Formula	Space group	Theory	Result
Mg6CdZnO8	P4/mmm	DFT-r2SCAN	shear modulus 105 GPa; Young's modulus 261 GPa
BaCaO6Ti2	Fm-3m, No. 225	DFT-r2SCAN	magnetic moment 0.00 μB/atom